DFT results

Within ωB97X-D3(BJ), the gas-phase reaction Al(CH3CH(CH3)O)(CH3)2 + Si(O)(OSiH3)3 → Al(CH3CH(CH2)O)(CH3)2 + Si(OH)(OSiH3)3 (second reactant: a molecular model of a non-bridging oxygen, which is an Si-O radical; surface modeled: silica) is found to have a Hirshfeld charge on the Al in the first product of 0.60 e, a O-H distance (new bond in the second product) of 0.96 Å, a O-H Mayer bond order (new bond in the second product) of 0.93 and a Hirshfeld charge on the O at the reaction site in the second product of -0.31 e.
Within r²SCAN, the As vacancy at the As-core 30° Shockley partial in gallium arsenide in F-43m, #216 (Burgers vector 1/6⟨112⟩, line along ⟨110⟩, glide plane (111), core structure: glide set, with its core atoms paired along the line, one defect per 16.0 Å of line) (remark: this method missed its lab check in Si; includes the potential of a charged line, which depends on the cell) is found to have a binding energy to the dislocation (positive if they attract, Fermi level at mid-gap, charge -1 at the core and +1 in the bulk) of 1.83 eV, a binding energy to the dislocation (positive if they attract, charge +1) of 1.15 eV and a binding energy to the dislocation (positive if they attract, charge -1) of 2.01 eV.
Within transition-state theory on rev-vdW-DF2//r2SCAN+rVV10, the reaction MoOCl4 → MoOCl3* + Cl* at a full inhibitor layer of butanethiol (bound by BuSH → C4H9* + S* + ½ H2; 2.7 per nm²), less one molecule per cell, on bare tungsten(110) (surface cell area 1.48 nm², p = 10 Pa) (remark: not checked against measurements; other bonds change too; with estimated vibrations) is found to have a log10 of the reverse rate constant in s⁻¹ (400 °C) of 7.4.
Within B2GP-PLYP-D3(BJ)//ωB97X-D3(BJ), the gas-phase dissociative electron attachment e⁻ + InMe(OiPr) → In(OiPr)⁻ + CH3 (remark: not checked against measurements) is found to have a thermochemical threshold energy at 0 K of 0.39 eV.
Within HSE06, an N vacancy near the interface of Si3N4 on the polar faces of Al0.25Ga0.75N (0.8 Å into the Al0.25Ga0.75N from interface 2 (N-face (000-1) Al0.25Ga0.75N against Si3N4), site bonded to 3 Ga + 1 Si) (remark: one site in one model; this method missed its lab check) is found to have an isotropic Ga-69 hyperfine coupling of the atom with the most spin (charge state 0) of 879.0 MHz.
Fluorine trapped by the titanium vacancy in titanium aluminide in P4/mmm, #123 (F coordinated by 4 Ti, one Al displaced from its lattice site onto the Ti sublattice) was studied in r²SCAN (remark: run without spin, though r2SCAN would give the crystal moments), where its shortest F-Ti distance equals 2.14 Å and its distance of F from the nearest ideal Al site (a vacated one) equals 1.24 Å.
Within PBEsol + Boltzmann transport with a constant mean free path, Pd3B in Pnma (r2SCAN structure, axes c < a < b) (remark: not checked against measurements) is found to have a transverse orbital magnetoresistance Δρ/ρ (averaged over three axes, with field times mean free path at 100 T nm) of 2.6 %, a transverse orbital magnetoresistance Δρ/ρ (averaged over three axes, with field times mean free path at 1000 T nm) of 46 %, a longitudinal orbital magnetoresistance Δρ/ρ (averaged over three axes, with field times mean free path at 100 T nm) of 1.4 % and a longitudinal orbital magnetoresistance Δρ/ρ (averaged over three axes, with field times mean free path at 1000 T nm) of 25 %.
the elementary step SiHOH* + * → OH* + SiH* on Si-terminated Mo3Si(110) was studied in rev-vdW-DF2, where its O-Si distance in the transition state (breaking bond) equals 2.15 Å, its magnitude of the transition state's imaginary frequency (rigid slab) equals 21 cm-1, its net Bader charge on the adsorbate in the transition state equals -0.67 e and its zero-point correction to the forward barrier equals -0.02 eV.
CH on Te's site in free-standing monolayer GaTe was studied in rev-vdW-DF2 (remark: not checked against measurements), where its formation energy when neutral (from graphite, H2 gas and solid Te) equals 2.33 eV.
the gas-phase dissociative electron attachment e⁻ + AsHMe2 → AsHMe⁻ + CH3 was studied in PBE0-D3(BJ)//ωB97X-D3(BJ) (remark: not checked against measurements), where its thermochemical threshold energy at 0 K equals 1.83 eV.
F⁻ production by DEA to gas-phase TeF4 with TeF3 as the neutral fragment was studied in PBE0-D3(BJ)//ωB97X-D3(BJ) (remark: not checked against measurements), where its thermochemical threshold energy at 0 K equals 1.00 eV.
Within PBE0-D3(BJ), the gas-phase reaction W(O)HCl3 → WOCl2 + HCl (remark: not checked against measurements; a ground state's spin is unsure) is found to have a reaction enthalpy at 298 K of 155.4 kJ/mol and a reaction entropy at 298 K and 1 bar of 160 J/(mol K).
An O atom (bonded to C, and to Si of the surface) of intact adsorbed EtCOOH on dehydrated a-SiO2 (strained, exposed Si sites, 1.4 free OH nm⁻²) (coverage = 0.69/nm2) was studied in r2SCAN ΔSCF on r2SCAN+rVV10 geometries (remark: not checked against measurements; one small patch, and a learned potential made the glass; the surface is metastable, as it has a lower form; at best metastable, as a reacted form is lower), where its core-level O 1s binding-energy shift (relative to O bonded to C in gaseous EtCOOH) equals 1.67 eV, its initial-state part of the O 1s shift (relative to O bonded to C in gaseous EtCOOH) equals 2.63 eV and its final-state (screening) part of the O 1s shift (relative to O bonded to C in gaseous EtCOOH) equals -0.96 eV.
wurtzite AlN:In with 25% cation substitution and In columns running along the c axis (relaxed lattice, Al36In12N48 simulation cell) was studied in LDA, where its longitudinal sound speed along c at open circuit equals 8.87 km/s.
Within HSE06 on r2SCAN geometries, 4H-SiC:Al (P63mc, [Al] = 1.3×10²¹ cm⁻³, 2.78% of C sites) (neutral dopant in a periodic supercell, quasi-cubic site with 4 Si neighbors, undoped r2SCAN lattice parameters, 3m site symmetry, without SOC) (remark: not checked against measurements; another form is close in energy, and other methods may prefer it) is found to have a theoretical change in the band gap on doping (between the host-like band edges) of 0.248 eV.
an isolated pair of neutral B and Tc atoms (lowest electronic state found, relative to the separate atoms) was studied in scalar-relativistic r2SCAN (remark: not checked against measurements; r2SCAN's free Tc atom has a configuration that isn't the lowest in CCSD(T)), where its interaction energy (1.3 Å apart) equals 2.041 eV, its interaction energy (1.4 Å apart) equals -1.081 eV and its interaction energy (1.5 Å apart) equals -2.872 eV.